Calculated properties

crystal, space group, case, functional, remark, result, experiment
B4Fe2Mo, Immm, "under uniaxial strain of +1.5% in the [001] direction, other dimensions fixed", LAK, "doubtful: the cells may be in different spin or electronic states, so their differences needn't come from the stated change", density of states within about 0.2 eV of the Fermi level 0.440 states/eV per atom; spin polarisation near the Fermi level -34.18 %; largest spin moment on one atom 2.114 μB, -
W2TaGeSi5, Cm, -, WC, -, density of states within about 0.2 eV of the Fermi level 0.257 states/eV per atom, -
InFe2GaO6, P-3m1, spins alternating (0001) planes, DFT-PBEsol, -, density of states within about 0.2 eV of the Fermi level 0.638 states/eV per atom; largest spin moment on one atom 2.337 μB; energy relative to the ferromagnetic start 3.20 meV per Fe atom, -
Hf3TiN4, Pm-3m, -, LAK, -, density of states within about 0.2 eV of the Fermi level 0.379 states/eV per atom, -
C2Fe5ScSn2, I4/mmm, -, DFT-PBE, not the ground state; doubtful, density of states within about 0.2 eV of the Fermi level 0.908 states/eV per atom, -
Co3GeSi2Ti3, P-62m, -, SCAN, -, density of states within about 0.2 eV of the Fermi level 0.673 states/eV per atom, -
1T-TiSe2, P-3m1, at 4 GPa, vdW-DF-C09, -, density of states within about 0.2 eV of the Fermi level 0.291 states/eV per atom; mean Fermi velocity 4.501 10⁵ m/s, -
CNbSiV, R3m, -, DFT-r2SCAN, -, density of states within about 0.2 eV of the Fermi level 0.895 states/eV per atom; mean Fermi velocity 3.481 10⁵ m/s, -
tungsten triselenide, Pm-3m, -, DFT-PBEsol, -, density of states within about 0.2 eV of the Fermi level 0.698 states/eV per atom; mean Fermi velocity 6.020 10⁵ m/s, -
hexagonal diplatinum silicide, -, +1.2% uniaxial deformation along [0001], DFT-PBEsol, -, density of states within about 0.2 eV of the Fermi level 0.210 states/eV per atom, -
Al2As4InSc, I4/mmm, -, DFT-r2SCAN, -, density of states within about 0.2 eV of the Fermi level 0.334 states/eV per atom, -
rock salt nickel oxide, -, "biaxially strained by +2.4% in the (001) plane, cell otherwise fixed", WC, not the ground state; doubtful, density of states within about 0.2 eV of the Fermi level 0.550 states/eV per atom; mean Fermi velocity 2.688 10⁵ m/s; largest spin moment on one atom 1.470 μB, "unstrained NiO (Fm-3m): ordered moment = 2 μB (for Ni, bulk)"
Ge3Pt2Si, Cm, -, DFT-PBEsol, -, density of states within about 0.2 eV of the Fermi level 0.347 states/eV per atom, -
Sn2Si2CGe3, Amm2, -, DFT-PBEsol, -, density of states within about 0.2 eV of the Fermi level 0.202 states/eV per atom, -
Ta2W2Mo3, C2/m, "-2.4% biaxial strain in the (001) plane, other dimensions held", BLYP, -, density of states within about 0.2 eV of the Fermi level 0.458 states/eV per atom, -
AuCdSb, F-43m, -, r2SCAN+D3(BJ), -, density of states within about 0.2 eV of the Fermi level 0.266 states/eV per atom; mean Fermi velocity 9.078 10⁵ m/s, -